r2SCAN+rVV10 gives the 197Au Mössbauer effect in CuAuGa2Te4 (I-4) an electric quadrupole splitting at the gold nucleus of 0.08 mm/s, an electric field gradient V_zz at Au of 0.78 ×10²¹ V/m² and an EFG asymmetry parameter η at the Au site of 0.00.
r2SCAN + SOC gives LaCo (R-3m) a magnetic anisotropy constant K of 0.32 MJ/m³, a magneto-crystalline anisotropy energy E_MCA of 0.10 meV per magnetic atom, a magnetocrystalline anisotropy field μ₀H_A of 1.8 T, a magnetic hardness parameter κ of 1.40 and a theoretical limit of the magnetic energy product (BH)_max of 42 kJ/m³.
r2SCAN predicts that Tm2Au2Sn (P42/mnm) has an electric field gradient V_zz at Au of 8.95 ×10²¹ V/m², an EFG asymmetry parameter η at the Au site of 1, a magnitude of the Au quadrupole coupling constant of 118 MHz and a highest-frequency Au NQR line of 68.2 MHz.
r2SCAN + SOC predicts that mobile electrons in Ca5Ga2Sb6 (Pbam) (remark: The undoped crystal's own electrons and holes change the coefficient by 10 μV/K or more up to 10¹⁹ per cm³ at 300 K, up to 10²⁰ at 600 K and up to 10²⁰ at 900 K, and the second set's often at heavier doping and lower temperature too. Those values hang on the gap, and on giving electrons and holes the same relaxation time. r2SCAN usually makes a gap too narrow. HSE06 gives these bands a gap of 0.30 eV) has a Seebeck coefficient (1e+21 cm⁻³ doping, 300 K) of -1 μV/K.
r2SCAN+U predicts that CuCrF6 (R-3) (at 600 K) has a frequency at 50% cumulative lattice thermal conductivity for 100 nm grains of 100 1/cm and a frequency at 90% cumulative lattice thermal conductivity for 100 nm grains of 248 1/cm.
r2SCAN + SOC predicts that TiVFeRu (P4mm) has a m_orb(Ti) for M ∥ c of -0.011 μ_B, a m_orb(Fe) for M ∥ c of 0.033 μ_B, a m_orb(Ru) for M ∥ c of 0.011 μ_B and a Ti orbital moment for magnetization along the a axis of -0.013 μ_B.
r2SCAN+U gives Li4Fe3Sb(PO4)4 (P1) a net magnetization of 0.1 μB per atom.
r2SCAN+rVV10 shifted to the HSE06 gap gives C16H13BrFN3O2S (P-1) an Abbe number of 6.2.
r2SCAN gives full-Heusler Fe2CrSi an electron DOS effective mass of 8.9 mₑ, an effective conduction band density of states (300 K) of 6.7e+20 per cm³, a splitting between the lowest CB and the next like-spin CB of 0.23 eV, an effective mass (holes) of 3.0 mₑ, an effective hole mass for density of states calculations of 6.3 mₑ and a valence band effective density of states N_v at room temperature of 3.9e+20 per cm³.
HSE06 + SOC gives the InxAl1−xAs (x = 0.6875)/In0.4375Al0.5625As0.375P0.625 interface, (001) orientation, at the in-plane lattice constant of AlP0.4375Sb0.5625 a conduction band offset (In0.4375Al0.5625As0.375P0.625 relative to In0.6875Al0.3125As) of 0.495 eV.
HSE06 + SOC predicts that Pd2Sb (Cmc21) has a S (undoped, τ ∝ 1/DOS, 300 K) of -4 μV/K and a S (undoped, τ ∝ 1/DOS, 600 K) of -9 μV/K.
r2SCAN+U predicts that NaHgNpBr6 (P312) has an electric field gradient V_zz at Hg of 1.02 ×10²¹ V/m² and an EFG asymmetry parameter η at the Hg site of 0.66.
r2SCAN+U with HSE06's shift gives amorphous Si65Al27La8 oxynitride with 53% N (remark: a learned potential made the glass) a computed Tauc optical gap of 4.868 eV and an index of refraction at 633 nm of 1.874.
r2SCAN+U+rVV10 predicts that FrMn(O2)Cl3 (Pcca) has a nearest-neighbour O–O distance of 1.28 Å, a d_NN(Mn–O) of 2.03 Å, a d_NN(Mn–Cl) of 2.28 Å and a d_NN(Fr–O) of 3.36 Å.
r2SCAN predicts that As7S73Te20 glass has a static dielectric constant of 7.747.
r2SCAN + SOC predicts that V2Ni8B (Immm) has a magnetic anisotropy constant K of 0.0074 MJ/m³ and a magneto-crystalline anisotropy energy E_MCA of 0.0027 meV per magnetic atom.